First-principles data

Task: estimate the r2SCAN+rVV10 with PBEsol's Born charges and ε∞ result for TiO$_{2}$ (anatase, 8 f.u.) with Ti partially replaced by 2 Sc and 1 W (stress-free monoclinic cell (Cm), most stable ordering examined, axes of the anatase prototype with a ≤ b, constant-strain values for one domain at 0 K) (remark: this method missed its lab check; a very soft mode makes the permittivity uncertain along one axis; functionals disagree over twofold along one direction; functionals disagree on whether it's polar; the cell is polar, so this may be a frozen ferroelectric's response).
Answer: lowest principal value of the static dielectric constant κ 21.1, intermediate principal static dielectric constant 75.4 and highest principal value of the static permittivity tensor 286

Q: What does DD-r2SCAN give for a Ba atom occupying a Hf lattice site (BaHf) in monoclinic HfO$_{2}$ (No. 14) (most stable configuration of each charge state) (remark: not checked against measurements)?
A: The relaxation volume (charge state -2, electron reservoir at the VBM) is 19.8 Å^3, the V$_{rel}$ (q = -2, E$_{F}$ = CBM) is 17.3 Å^3, the change in formation energy per unit tensile biaxial strain in the (001) plane for charge state -2 with the Fermi level at the valence band maximum is -450 meV/% and the dE_f/dε (uniaxial stress ∥ [100], tensile ε > 0, q = -2, E$_{F}$ = E$_{VBM}$) is -199 meV/%.

Task: estimate the HSE06 on r2SCAN geometries result for a Zn atom (bonded to 4 O at 1.97 to 2.12 Å) in reduced-density amorphous InGaZnO$_{4}$ (ρ = 5.24 g cm⁻³) (pristine, quenched model 6) (remark: such values missed their lab check; a learned potential made the glass).
Answer: ⁶⁷Zn NMR quadrupolar coupling parameter C_Q 33.6 MHz

Q: What does transition-state theory on r2SCAN+rVV10 give for bis(ethylcyclopentadienyl)ruthenium adsorbed on a full inhibitor layer of butylamine (bound by BuNH2 → C4H11N*; 1.7 per nm²), less one molecule per cell, on amorphous Si$_{3}$N$_{4}$ with 4.3×10¹⁴ cm⁻² NH$_{2}$ and 4.3×10¹⁴ cm⁻² NH (supercell area 1.16 nm², p$_{gas}$ = 10 Pa) (remark: not checked against measurements; one patch of a glass that a learned potential made; the slab has a lower form; with estimated vibrations)?
A: The log10 of the equilibrium fractional coverage by the intact molecule at 250 °C, ignoring reactions is -5.1.

Q: What does rev-vdW-DF2//r2SCAN+rVV10 give for AlCl3 adsorbate on non-crystalline SiO2 with an areal density of 4.1 OH groups per nm² (molecular adsorption, coverage 0.69 nm⁻²) (remark: the same calculation in r2SCAN+rVV10 missed its lab check; one small patch, and a learned potential made the glass; the surface is metastable, as it has a lower form)?
A: The adsorption energy referenced to half a gas-phase Al$_{2}$Cl$_{6}$ molecule is -1.02 eV.

Q: What does transition-state theory on HSE06-D3(BJ)//r2SCAN+rVV10 give for the reaction [C5H7O2]* + Mo(cht)(CO)3 → [C5H7O2]Mo(cht)(CO)2* + CO (Mo(cht)(CO)3 = tricarbonyl(cycloheptatriene)molybdenum) at a full inhibitor layer of acetylacetone (enol) (bound by Hacac + OH* → C5H7O2* + H2O; 3.6 per nm²) on OH-terminated amorphous Al$_{2}$O$_{3}$ (7.2 OH nm⁻²) (supercell area 1.11 nm², p$_{gas}$ = 10 Pa) (remark: not checked against measurements; an unconfirmed saddle; one patch of a glass that a learned potential made; the slab has a lower form; with estimated vibrations)?
A: The Arrhenius activation energy of the surface reaction starting from the adsorbed state at 250 °C is 1.74 eV, the log10 of the rate constant from the adsorbed state in s⁻¹ at 250 °C is -4.9, the base-10 logarithm of the reverse rate coefficient in s⁻¹ at 250 °C is 10.1 and the log10 of the reactive sticking coefficient at 250 °C is -17.8.

Task: estimate the r2SCAN-D4/SMD//B3LYP-D4 result for the aqueous cleavage of the Si-Br bond of SiH3-Br by HF2⁻ (3 further explicit waters, etchant at 1 mol/L, associative path) (remark: this method missed its lab check; rough, as its top isn't a saddle).
Answer: largest free energy barrier at 25 °C measured from the reactants or any preceding minimum 27.7 kJ/mol and log₁₀(k$_{TST}$/s⁻¹) per bond (25 °C, [etchant] = 1 M) 7.9

Task: estimate the HSE result for an O vacancy near the interface of amorphous HfO2 on amorphous InGaZn4O7 (2.9 Å into the amorphous InGaZn4O7 from interface 2, at a site bonded to 1 Ga + 3 Zn) (remark: one site in one model; one charge is only metastable; the glass itself may hold the carrier; a lower structure may be missing; this method missed its lab check; includes rebonding).
Answer: 1D configuration coordinate offset ΔQ, charge states +2/0 16.6 amu^½ Å

Q: What does HSE06 ΔSCF give for an N atom (bonded to 3 Si at 1.61 to 1.73 Å; 3.4 Å from the defect's centre; 5.6 Å into the amorphous Si3N4 from the interface at the N face (000-1) of Al0.25Ga0.75N) at an N vacancy (charge 0; spin moment 1 μB; 3.4 Å into the amorphous Si3N4 from the interface at the metal face (0001) of Al0.25Ga0.75N) in a stack of Si$_{3}$N$_{4}$/Al$_{0.25}$Ga$_{0.75}$N (polar faces) (remark: atoms' shifts narrowly missed their lab check; one small model of the interface; the mean of any spin-split line)?
A: The N 1s core-level shift relative to the same atom in the defect-free structure is -0.58 eV.

Task: estimate the non-spin-polarized r2SCAN+rVV10//rev-vdW-DF2 in VASP result for SiH$_{2}$F* dissociation to SiH$_{2}$* + F* at the (110) surface of tungsten (remark: the same calculation in rev-vdW-DF2 missed its lab check; these minima needn't be the lowest).
Answer: forward barrier height from the neighboring reactant-side minimum to the saddle point 0.196 eV and intrinsic reverse barrier from the local minimum adjoining the transition state on the product side 0.293 eV

Q: What does r2SCAN+rVV10//rev-vdW-DF2 give for the reaction CH$_{3}$C(CH$_{2}$)O* + O* → CH$_{3}$C(CH)O* + OH* on the Mo(110) surface (remark: not checked against measurements)?
A: The reaction energy with each species adsorbed separately is 0.65 eV.

Task: estimate the r2SCAN+rVV10 result for one W atom on free-standing graphene with a trivacancy (at the transition state for passing through).
Answer: distance from the sheet's mid-plane 0.00 Å, Bader charge on the W atom 1.68 e, W magnetic moment (Hirshfeld) 1.15 Bohr magnetons, total magnetic moment 0 Bohr magnetons, shortest W-C distance 2.02 Å and E$_{def}$(sheet) 2.53 eV